Simulation summary

PbSn2MgS4 [P2/m]
functional: PET-OMAD-S (machine-learned potential)
remark: without LO-TO splitting
top zone-centre optical mode: 267 cm^-1

CaLaIrZn [Amm2, No. 38]
functional: PET-OMat-S (machine-learned potential)
remark: without LO-TO splitting
top zone-centre optical mode: 191 cm^-1

Pb4N2BrI [R-3m]
functional: MACE-MPA-0 (machine-learned potential)
remark: without LO-TO splitting
top zone-centre optical mode: 290 cm^-1

NaAg3SnTe4 [P-43m, No. 215]
functional: SevenNet-l3i5 (machine-learned potential)
remark: without LO-TO splitting
top zone-centre optical mode: 148 cm^-1

Sc3ZnC [Cmcm, No. 63]
functional: MACE-MPA-0 (machine-learned potential)
remark: without LO-TO splitting
top zone-centre optical mode: 374 cm^-1

VPdSi [Pnma, No. 62]
functional: MACE-MPA-0 (machine-learned potential)
remark: without LO-TO splitting
top zone-centre optical mode: 358 cm^-1

Ge6H22N2O6P2 [P21/c]
functional: rVV10
remark: without LO-TO splitting
top zone-centre optical mode: 3613 cm^-1

RuCo2NiSi2 [P3m1, No. 156]
functional: PBEsol
remark: without LO-TO splitting
top zone-centre optical mode: 379 cm^-1

VPd5 [Cmmm, No. 65]
functional: PET-OMat-S (machine-learned potential)
remark: without LO-TO splitting
top zone-centre optical mode: 214 cm^-1

C4Br4S3 [P-1, No. 2]
functional: r2SCAN+D3(BJ)
remark: without LO-TO splitting
top zone-centre optical mode: 1410 cm^-1

LiTmSe2 [R-3m, No. 166]
functional: SevenNet-l3i5 (machine-learned potential)
remark: without LO-TO splitting
top zone-centre optical mode: 226 cm^-1

LaY2RhPd2In3 [Amm2, No. 38]
functional: MACE-MPA-0 (machine-learned potential)
remark: without LO-TO splitting
top zone-centre optical mode: 168 cm^-1